Simulation summary

ZrTi$_{3}$N$_{2}$ (space group Amm2), neutral titanium antisite on the zirconium site (Ti$_{Zr}$), 24 atoms per supercell; LDA; density of states within about 0.4 eV of the Fermi level 0.562 states/eV per atom
FeIr9Rh2 (space group P4/mmm), Pt substituting for Rh, 1 in 8; r2SCAN; density of states within about 0.4 eV of the Fermi level 1.002 states/eV per atom; spin polarisation near the Fermi level 9.25 %; net spin moment of the cell 14.63 μB; largest spin moment on one atom 3.276 μB
ZrMo$_{3}$S$_{5}$Te$_{3}$ (space group P3m1), selenium atom occupying a sulfur lattice site (Se$_{S}$) (site 4 of 5), site fraction 1/20; optB86b-vdW; density of states within about 0.4 eV of the Fermi level 0.287 states/eV per atom; spin polarisation near the Fermi level 6.12 %; net spin moment of the cell 1.451 μB; largest spin moment on one atom 0.159 μB
Zr$_{4}$InN$_{3}$ (space group P6$_{3}$/mmc), neutral zirconium vacancy (V$_{Zr}$) (3-fold site), 48 atoms per supercell; HSE06; density of states within about 0.4 eV of the Fermi level 0.267 states/eV per atom
IrNi (space group R$\bar{3}$m), copper atom occupying a nickel lattice site (Cu$_{Ni}$), site fraction 1/16; r2SCAN; density of states within about 0.4 eV of the Fermi level 1.323 states/eV per atom
Ti$_{6}$Ge$_{2}$Si (space group P31m); r2SCAN; density of states within about 0.4 eV of the Fermi level 0.631 states/eV per atom
Ba$_{2}$PtGa (space group R3m), neutral platinum vacancy (V$_{Pt}$), 28 atoms per supercell; HISS; density of states within about 0.4 eV of the Fermi level 0.779 states/eV per atom
TiNb$_{3}$C$_{3}$ (space group R3m); r2SCAN+SOC; density of states within about 0.4 eV of the Fermi level 0.471 states/eV per atom
SrPdZnGa2 (space group I-4m2), neutral Pd vacancy, 25-atom cell; vdW-DF2; density of states within about 0.4 eV of the Fermi level 0.500 states/eV per atom
TaNb2Mn3 (space group P4/mmm), neutral H interstitial, 24-atom cell; PBEsol; density of states within about 0.4 eV of the Fermi level 0.523 states/eV per atom
C15 ZrMo$_{2}$ (space group Fd$\bar{3}$m), tantalum atom occupying a zirconium lattice site (Ta$_{Zr}$), site fraction 1/8; LDA; density of states within about 0.4 eV of the Fermi level 0.642 states/eV per atom
Mo$_{9}$NiSi$_{6}$ (space group C2), neutral silicon antisite on the molybdenum site (Si$_{Mo}$) (15-fold site), 32 atoms per supercell; r2SCAN; density of states within about 0.4 eV of the Fermi level 0.576 states/eV per atom